Calculated properties

Compound; Space group; Method; Formation energy [eV per atom]
hexagonal Y7Pt3; P63mc; r2SCAN meta-GGA; -0.89
tetragonal YNi4Sb2; P42/mnm; r2SCAN meta-GGA; -0.41
Hf7Zr8OsO32; P1; r2SCAN meta-GGA; -3.55
Ag3TeS; P-1; r2SCAN meta-GGA; -0.05
monoclinic Tl2Ca3Br8; C2/m; r2SCAN+rVV10; -1.87
monoclinic Ca2TiWO6; P21/c; r2SCAN+U+rVV10; -3.05
hexagonal LaAuPb; P63/mmc; r2SCAN meta-GGA; -0.78
triclinic CuMg3V16O36; P1; r2SCAN+U; -2.42
orthorhombic Hf2TiO6; Pbcn; r2SCAN meta-GGA; -3.62
orthorhombic BaGaH5; Pmn21; r2SCAN meta-GGA; -0.34
Hg7CdZn24S32; Cm; r2SCANh; -0.84
monoclinic RbNdW2O8; C2/c; r2SCAN meta-GGA; -2.75
Sc3Mg3In2; Pm; r2SCAN+rVV10; -0.31
rhombohedral LiGe3SbTe5; R3m; r2SCAN meta-GGA; -0.21
hexagonal RhTe; P63/mmc; r2SCAN+rVV10; -0.35
α-CoV2O6; -; r2SCAN+U; -2.12